Formula; Space group; System; Theory; Remark; Result
Sn4TeS7; -; two-dimensional crystal; SCAN+rVV10; doubtful; electron affinity 5.47 eV
ScNiSi; Imma; -; DFT (PBEsol); -; D(E) averaged from about 0.4 eV below to about 0.4 eV above E_F 0.685 states/eV per atom
Co3NiP4; Pm; neutral P vacancy (VP) (next to 4 Co and 2 Ni), cell size N_atoms = 32; HISS; -; D(E) averaged from about 0.4 eV below to about 0.4 eV above E_F 0.266 states/eV per atom
L12 AuCu3; Pm-3m; Be substituting for Cu, 1 in 24; HISS; doubtful; D(E) averaged from about 0.4 eV below to about 0.4 eV above E_F 0.225 states/eV per atom
K2LaO6At; Fm-3m; -; DFT (PBEsol); -; "calculated largest eigenvalue gap in the neighborhood of the Fermi level 3.238 eV; calculated energy of the lowest unoccupied state relative to the highest occupied state 0.807 eV"
SrCo2Ga2 (100); P4/nmm; 4.2 Å thick layer; hybrid DFT (HSE06); -; "D(E) averaged from about 0.2 eV below to about 0.2 eV above E_F 0.195 states/eV per atom; spin polarization P close to the Fermi level 27.89 %; largest local spin magnetic moment μ_spin 1.965 μB"
Cs2WOBr5; I4mm; -; DFT (r2SCAN); doubtful: the average over energy may be far from the value at the Fermi level itself, and can even change the other way; D(E) averaged from about 0.4 eV below to about 0.4 eV above E_F 0.286 states/eV per atom
Ba2CaAu; P4/mmm; Zn substituting for Au (ZnAu), substitution level 1/8; TM; -; D(E) averaged from about 0.4 eV below to about 0.4 eV above E_F 1.060 states/eV per atom
ilmenite ZnSnO3 (11-20); -; 5.3 Å thick layer; hybrid DFT (HSE06); -; surface energy γ 1.15 J/m²
CrGaS3; Cmc2_1; -; hybrid DFT (HSE06); -; largest local spin magnetic moment μ_spin 3.054 μB
LaAu; Pnma; (001) surface, 5.9 Å film; DFT (PBEsol); -; D(E) averaged from about 0.2 eV below to about 0.2 eV above E_F 1.457 states/eV per atom
AgCu3Al2 (11-20); P3m1; 4.1 Å thick layer; hybrid DFT (HSE06); -; D(E) averaged from about 0.2 eV below to about 0.2 eV above E_F 0.415 states/eV per atom
ZrTa2Nb3; P4/mmm; -; DFT (PBEsol); -; "second-order elastic constant C33 221.2 GPa; second-order elastic constant C44 33.98 GPa; Hill-averaged Poisson ratio 0.389; longitudinal wave speed c_L in a polycrystal 4.396 km s⁻¹; aggregate shear-wave velocity V_S 1.873 km s⁻¹; θ_D from elastic constants 239.3 K"
ilmenite-type ZnTiO3; -; Hg substituting for Zn (HgZn), substitution level 1/8; DFT (r2SCAN); -; energy of substitution 3.27 eV
SnPb3; I-42d; -; MS2; -; average volume per atom 29.9 Å^3/atom
cubic Laves phase NbCr2; -; -; HISS; -; D(E) averaged from about 0.4 eV below to about 0.4 eV above E_F 0.582 states/eV per atom